DFT results

Q: What does r²SCAN+rVV10 give for an N atom (in C2H7GaNO; bonded to 2 C and Ga, and to Ga of the surface) of the adsorbed product of the step O-Ga(NMe2)2* + H2O → O-Ga(NMe2)(OH)* + HNMe2 (earlier: Ga(NMe2)3 monomer binds at O-H and loses NMe2 as HNMe2) on a-InGaZnO4 with OH coverage of 6.9 nm⁻² (0.86 nm⁻² coverage) (remark: one small patch, and a learned potential made the glass; the surface is metastable, as it has a lower form; the product may have lower forms)?
A: The bond length N-C is 1.47 Å, the bond length N-Ga is 2.01 Å, the bond length N-Ga (to the surface) is 2.01 Å and the height above the adsorbate-free surface's top heavy atom is 0.6 Å.

Q: What does r²SCAN+rVV10 give for an N atom (bonded to 2 C and Si; one of 2 alike) of intact adsorbed SiH(NMe2)3 on bare GaAs(110) (coverage 0.74 per nm²)?
A: The bond length N-C is 1.46 Å, the bond length N-Si is 1.70 Å and the height above the adsorbate-free surface's top heavy atom is 3.2 Å.

Q: What does r²SCAN+rVV10 give for an N atom (in C6H18N3Zr; bonded to 2 C and Zr; one of 2 alike) of the adsorbed product of the step O-H* + Zr(NMe2)4 → O-Zr(NMe2)3* + HNMe2 on hydroxylated (-111) surface of monoclinic HfO2 (2.3 terminal OH/nm², 2.3 bridging OH/nm², 2.3 H2O/nm²) (0.76 nm⁻² coverage) (remark: the product may have lower forms)?
A: The bond length N-C is 1.45 Å, the bond length N-Zr is 2.09 Å and the height above the adsorbate-free surface's top heavy atom is 2.6 Å.

Task: estimate the r²SCAN+rVV10 result for an N atom (in C4H13N2Si; bonded to 2 C and Si) of the adsorbed product of the step O-H* + SiH(NMe2)3 → O-SiH(NMe2)2* + HNMe2 on hydroxylated wurtzite-phase ZnO(10-10) carrying 3.0 terminal and 3.0 bridging OH with 3.0 co-adsorbed H2O per nm² (0.75 nm⁻² coverage) (remark: the product may have lower forms).
Answer: bond length N-C 1.45 Å, bond length N-Si 1.71 Å and height above the adsorbate-free surface's top heavy atom 2.0 Å

Q: What does r²SCAN+rVV10 give for an N atom (in a molecule with no bond to the surface; bonded to C and W; one of 2 alike) of intact adsorbed W(NtBu)2(NMe2)2 on α-cristobalite SiO2(101) with 2.4 OSiMe3 and 2.4 OH per nm² (coverage 0.61 per nm²) (remark: one of several forms of this termination)?
A: The bond length N-C is 1.43 Å, the bond length N-W is 1.77 Å and the height above the adsorbate-free surface's top heavy atom is 3.0 Å.

Task: estimate the r²SCAN+rVV10 result for an N atom (bonded to 3 C, and to Ta of the surface) of intact adsorbed NMe3 on bare cubic TaN(100), distorted (coverage 0.65 per nm²) (remark: the thin slab distorts; the surface is metastable, as it has a lower form).
Answer: bond length N-C 1.48 Å, bond length N-Ta (to the surface) 2.43 Å and height above the adsorbate-free surface's top heavy atom 1.8 Å

Task: estimate the r²SCAN+rVV10 result for an N atom (bonded to 2 C and Zr) of intact adsorbed Zr(NEtMe)4 on bare Ru(0001) (coverage 0.63 per nm²).
Answer: bond length N-C 1.45 Å, bond length N-Zr 2.11 Å and height above the adsorbate-free surface's top heavy atom 4.6 Å

Q: What does HSE06 at r²SCAN's lattice give for interstitial nitrogen (N_i) in C (Fd-3m) (-1 charge state, C_2v configuration)?
A: The bond length N-C (the shortest at the defect) is 1.275 Å.

Q: What does r²SCAN+rVV10 give for an N atom (bonded to C and Ta) of intact adsorbed Ta(NtBu)(NEt2)3 on β-Si3N4 (0001) surface without adsorbates (0.67 nm⁻² coverage) (remark: the surface is metastable, as it has a lower form)?
A: The bond length N-C is 1.44 Å, the bond length N-Ta is 1.75 Å and the height above the adsorbate-free surface's top heavy atom is 2.9 Å.